Calculated properties

When NaBiSe₂ (space group R3̄m) is calculated with r2SCAN+rVV10, the density is 6.16 g/cc, the energy relative to competing phases is -77 meV per atom and the cohesion energy is 3.12 eV atom⁻¹. As measured, NaBiSe2 (NaCl type, disordered cations, Fm-3m) has a density of 6.4 g/cm³ (powder, pycnometer).